First-principles data

According to DD-PBE0 on HSE06 geometries, the point defect Rh_C in C (Fd-3m) (charge 0, spin 1/2, about C3v symmetry, nucleus: Rh with 12 C at 1.83 to 2.57 Å, part of the defect, 1.83 Å from the atom with the most spin) (remark: transition-metal guests' couplings missed their lab check; the orbital term is left out, and may be large) has an isotropic ¹⁰³Rh hyperfine coupling a of -9.26 MHz and an anisotropic ¹⁰³Rh hyperfine constant b (A∥ = a + 2b) of -35.6 MHz.